Compound & Case & Theory & Longitudinal acoustic velocity along c (open circuit) [km/s] \\
\hline
wurtzite-structure AlN containing 16.7 at.% calcium and 16.7 at.% titanium relative to total cations & stress-free, one quasi-random Al32Ca8Ti8N48 cell & LDA & 8.68 \\